First-principles data

Cs2NaCoPd3Te6 (space group R-3m, rhombohedral)
functional: r2SCAN
cell volume per atom: 30.3 Å3/atom

ZnWN2 (space group P63/mmc)
functional: r2SCAN
largest eigenvalue of κ_lat (r2SCAN, phonon BTE, T = 300 K): 22.28 W/mK